Computed values

We ran r2SCAN on Ti at the Cu(001)/TiN(001) coincidence interface (most favorable segregation site, 1 solute per 0.83 nm², supercell with 13:9 surface cells, rotation angle 33.7°, in-plane strains in TiN of 1.5% and 1.5%) (remark: an idealized interface, with no sites tried inside the TiN) and found that its nearest N neighbor distance of the Ti solute is 1.99 Å, its nearest Cu neighbor distance of the Ti solute is 2.49 Å, its QTAIM charge of the Ti solute is 1.42 e, its Hirshfeld-partitioned magnetic moment of solute Ti is 0.00 Bohr magnetons and its Voronoi polyhedral volume of the Ti solute atom is 13.2 Å^3.